Computed values

The etch step (*Si)2Si(OH)2 + HF(g) → (*Si)SiF(OH)2 + *SiH (HF breaking the Si-Si back bond; once the site has reacted with 1 H2O) on Si(111) terminated with one H per outermost Si atom (A = 1.15 nm² per surface cell) was studied in ωB97M-V//r2SCAN+rVV10 with a CCSD(T) cluster correction (remark: not checked against measurements), where its binding energy of the reactant on the surface before reaction (negative if bound) equals -0.45 eV and its E(product) − E(separated reactants) equals -1.17 eV.
Within HSE06-D3(BJ)//r2SCAN+rVV10 with a CCSD(T) cluster correction, the reaction O-H* + AlMe3 → O-AlMe2* + CH4 (first ligand exchange) on amorphous SiO2 with 4.1 OH per nm² (1.45 nm² cell) (remark: not checked against measurements; one patch of a glass that a learned potential made) is found to have a reactant Ead (negative for exothermic adsorption) of -1.13 eV, a reaction energy from separated reactants to separated products of -2.50 eV, a reaction energy from isolated reactants to adsorbed products (before desorption) of -2.60 eV and a ΔE_des (gaseous product) of 0.10 eV.